Pb2ZrRuO6 in No. 12
functional: LDA (VWN)
magnetic moment per atom: 0.2 μB per atom

Ti2S2Te in No. 109, at the lattice parameters of Ga2S2Te
functional: WC
magnetic moment per atom: 0.2 μB per atom

CoZn2V2O8 in No. 15
functional: r2SCAN meta-GGA
magnetic moment per atom: 0.2 μB per atom

ScTaVCo in No. 99, at the lattice parameters of ScTaMnCo
functional: DFT (PBE)
magnetic moment per atom: 0.3 μB per atom

Fe4RhCo3 in No. 123, (001) in-plane biaxial strain of -2.4%
functional: DFT (PBEsol)
magnetic moment per atom: 2.2 μB per atom

NiO (nickel oxide) in No. 166, (11-20) in-plane biaxial strain of +1.2%
functional: DFT (PBEsol)
magnetic moment per atom: 0.0 μB per atom

MoIrCoNi in No. 47, at the lattice parameters of NbIrCoNi
functional: DFT-LDA
magnetic moment per atom: 0.0 μB per atom

CrVO3 in R3c
functional: rev-vdW-DF2
magnetic moment per atom: 1.0 μB per atom

FePd3B2 in No. 42
functional: DFT-LDA
remark: not the ground state
magnetic moment per atom: 0.4 μB per atom

HfZrV2S8 in No. 10, ferromagnetically ordered
functional: PBE+D3(BJ)
magnetic moment per atom: 0.2 μB per atom

Ni3Fe in No. 166, (0001) in-plane biaxial strain of +3%
functional: DFT (PBEsol)
magnetic moment per atom: 1.1 μB per atom
measured: unstrained Fe0.25Ni0.75 (Pm-3m): saturation moment per atom = 1.22 μB (single crystal, 300 K, atomically ordered, volume magnetization)

ErGa2 in P6/mmm, +1% biaxial strain in the (10-10) plane, other dimensions held
functional: DFT (PBEsol)
magnetic moment per atom: 0.8 μB per atom

Nb4CrN5 in No. 12
functional: r2SCAN meta-GGA
magnetic moment per atom: 0.3 μB per atom

FeNiB2 in No. 38
functional: vdW-DF-C09
magnetic moment per atom: 0.2 μB per atom

Eu3Pd5Si in No. 74
functional: PBE+U
magnetic moment per atom: 2.4 μB per atom

Fe2Cd3Ge in No. 227
functional: DFT (PBE)
magnetic moment per atom: 0.0 μB per atom

Co15In4Ge in No. 123
functional: DFT (PBE)
magnetic moment per atom: 1.0 μB per atom

Bi2Mn2Al2O9 in No. 55
functional: PBE+U
magnetic moment per atom: 0.0 μB per atom

Gd5Ni6In11 in Cmmm
functional: PBE+U
magnetic moment per atom: 1.6 μB per atom

SbVTe4, free-standing 2D crystal
functional: RPBE
magnetic moment per atom: 0.2 μB per atom

L10-ordered GaMn
functional: DFT-LDA
remark: not the ground state
magnetic moment per atom: 0.0 μB per atom

CsCrCl3 in C2/m
functional: r2SCAN meta-GGA
remark: not the ground state
magnetic moment per atom: 0.8 μB per atom

CoPt2Al in No. 156, at 10 gigapascals
functional: RPBE
magnetic moment per atom: 0.3 μB per atom

CaMnCo10 in No. 191, at the lattice parameters of CaTiCo10
functional: DFT (PBE)
magnetic moment per atom: 1.7 μB per atom